First-principles data

crystal; symmetry; theory; remark; result
Al4CoLa; Pmma, orthorhombic; r²SCAN + SOC; The undoped crystal's own electrons and holes change the coefficient by 10 μV/K or more up to 10²⁰ per cm³ at 300 K, up to 10²¹ at 600 K and up to 10²¹ at 900 K, and the second set's often at heavier doping and lower temperature too. Those values, of which some even have their sign reversed, hang on the overlap, and on giving electrons and holes the same relaxation time. HSE06 gives these bands no gap; "relaxation-time-normalized electrical conductivity of the undoped crystal parallel to the a axis at 300 K 57 ×10¹⁸ per Ω m s; relaxation-time-normalized electrical conductivity of the undoped crystal parallel to the a axis at 600 K 67 ×10¹⁸ per Ω m s; relaxation-time-normalized electrical conductivity of the undoped crystal parallel to the a axis at 900 K 75 ×10¹⁸ per Ω m s; b-axis electrical conductivity per relaxation time σ/τ of the undoped material at 300 K 46 ×10¹⁸ per Ω m s; b-axis electrical conductivity per relaxation time σ/τ of the undoped material at 600 K 56 ×10¹⁸ per Ω m s; b-axis electrical conductivity per relaxation time σ/τ of the undoped material at 900 K 66 ×10¹⁸ per Ω m s"
MoTeS; R3m, rhombohedral; r²SCAN+rVV10; -; "F_vib including zero-point energy at 50 K 40 meV per atom; F_vib including zero-point energy at 100 K 38 meV per atom; F_vib including zero-point energy at 200 K 23 meV per atom; F_vib including zero-point energy at 298 K -2 meV per atom; F_vib including zero-point energy at 600 K -118 meV per atom; F_vib including zero-point energy at 1000 K -331 meV per atom"